First-principles data

* hydroxylated α-cristobalite SiO2(101) (single silanols, 4.9 OH/nm²), band of the Si-O stretch of O bonded to Hf and Si (mixed with the Hf-O stretch of O bonded to Hf and Si; one mode per cell) at the reacting site before the step O-Hf(OMe)3* → O-HfH(OMe)2* + H2C=O (earlier: Hf(OMe)4 monomer binds at O-H and loses OMe as MeOH), cell area 1.6 nm²: PBEsol (remark: such values missed their lab check in r2SCAN+rVV10) band position (harmonic approximation) 1024 1/cm